1. interstitial H near the interface of amorphous HfO2 on amorphous In3GaZn2O8, 0.2 Å into the amorphous HfO2 from interface 1, bonded to 1 O at charge +1, bonded to 1 In + 1 Zn at charge -1: HISS (remark: one site in one model; one charge is only metastable; the same calculation in HSE06 missed its lab check) trap energy ET − EV for the +1/-1 transition, with respect to the a-In3GaZn2O8 valence band 3.45 eV
2. defect complex of an oxygen vacancy and an added nitrogen atom near the a-Al2O3/a-In3GaZn2O8 heterointerface, 6.7 Å into the a-In3GaZn2O8 from interface 2: HSE06 hybrid DFT (remark: one site in one model; one charge is only metastable; the glass itself may hold the carrier; includes a wider rearrangement of the stack; this method missed its lab check) trap energy ET − EV for the +1/0 transition, with respect to the a-In3GaZn2O8 valence band 2.67 eV